Computed values

With HSE06 hybrid DFT, we obtain for Sn2Al3CoLa3 (space group P-62m) a calculated bandgap energy of 0.00 eV.
With r2SCAN meta-GGA, we obtain for the (10-10) surface plane of Rh2Cr (space group P63/mmc) (4.6 Å slab) (remark: doubtful) a calculated bandgap energy of 0.00 eV.
With DFT (PBEsol), we obtain for Al4Co5Ti (space group P4/mmm) a calculated bandgap energy of 0.00 eV.
Calculations on a (11-20) slab of InMg2N (film thickness ~8 Å, plane indexed on the ordered lattice, Al replacing the outermost In atoms) with r2SCAN meta-GGA yield a calculated bandgap energy of 0.00 eV.
With HSE06 hybrid DFT, we obtain for Na5AsO4Te (space group P4/nmm) a calculated bandgap energy of 3.36 eV.
Calculations on the (110) surface plane of Al3Ni2Ru3Ti2 (space group P4mm) (6.4 Å slab) with HSE06 hybrid DFT yield a calculated bandgap energy of 0.00 eV.
With r2SCAN meta-GGA, we obtain for the (101) surface plane of RuCr2V3 (space group P4/mmm) (11.0 Å slab) a calculated bandgap energy of 0.00 eV.
Calculations on the (11-20) surface plane of CrMoWC3 (space group P3m1) (5.7 Å slab) with HSEsol yield a calculated bandgap energy of 0.00 eV.
Calculations on CdMgNaCsSb2 (space group Cm) with DFT (PBEsol) yield a calculated bandgap energy of 0.24 eV.
Calculations on the (11-20) surface plane of Al2GaNi4Y (space group R-3m) (8.0 Å slab) with HISS yield a calculated bandgap energy of 0.00 eV.
With HSE06 hybrid DFT, we obtain for Zn3ScMg (space group Cmcm) a calculated bandgap energy of 0.00 eV.
Calculations on Mo2SiGe3 (space group Cm) with DFT-LDA yield a calculated bandgap energy of 0.00 eV.
Calculations on the (001) surface plane of InZn5Zr6 (space group Immm) (13.1 Å slab) with r2SCAN meta-GGA yield a calculated bandgap energy of 0.00 eV.
Calculations on Ag8Si3GeS12 (space group P1) with HSE06 hybrid DFT yield a calculated bandgap energy of 2.42 eV.
With HSE06 hybrid DFT, we obtain for the (110) surface of MgRhPdZn (space group F-43m) (4.3 Å film) a calculated bandgap energy of 0.00 eV.
Calculations on the (100) surface plane of AgRhTe4 (space group P2/m) (20.5 Å slab) with MVS yield a calculated bandgap energy of 0.00 eV.